Simulation summary

La4CoIr3Ge4 (I-42m) by BEEF-vdW (remark: doubtful: it includes the strain energy of another functional's geometry) => enthalpy of mixing ΔH_mix from the P4/nmm end members LaCoGe and LaIrGe 0.223 meV/atom